Calculated properties

At the DFT (PBEsol) level, Ca3N2 (C2/m) shows a volume per atom of 16.8 Å³ per atom.
At the DFT (r2SCAN) level, Ag2CuAl3 (Pm) shows a volume per atom of 15.5 Å³ per atom.
According to DFT (LDA), SrMgInAl2 (Imm2) has a volume per atom of 23.5 Å³ per atom.
According to hybrid DFT (HSE06), Al5N2PSbAs (Cm) has a volume per atom of 16.5 Å³ per atom.
At the DFT (LDA) level, MoNbAl6 (Cmmm) shows a volume per atom of 15.0 Å³ per atom.
According to WC, TaZnAl2 (I-4m2) has a volume per atom of 15.4 Å³ per atom.
At the PET-MAD-S 1.6 (machine-learned potential) level, ordered Sn0.375Ge0.625 (P-4m2) (+0.75% (110) biaxial strain) shows a volume per atom of 27.7 Å³ per atom.
According to DFT (PBEsol), AcHgO6I (P312) (+3% biaxial strain in the (10-10) plane) has a volume per atom of 15.9 Å³ per atom.